one H sitting in an O vacancy of amorphous In-Sn oxide having In:Sn = 9:1 | HISS (remark: a learned potential made the glass; not checked against measurements) | spread (1σ) over sites in the reaction energy per H of H<sub>2</sub> gas filling the vacancy, with charge 0 empty and +1 filled and the Fermi energy at the CBM 0.30 eV | spread (1σ) over sites in the reaction energy per H of H<sub>2</sub> gas filling the vacancy, with charge +2 empty and +1 filled and the Fermi energy at the CBM 0.32 eV
an O vacancy holding one H in amorphous In-W oxide (In:W = 5:1) | HSE06 hybrid DFT (remark: a learned potential made the glass; not checked against measurements; only 6 of 12 sites gave a value) | spread (1σ) over sites in the reaction energy per H of H<sub>2</sub> gas filling the vacancy, with charge +2 empty and +1 filled and the Fermi energy at the CBM 0.31 eV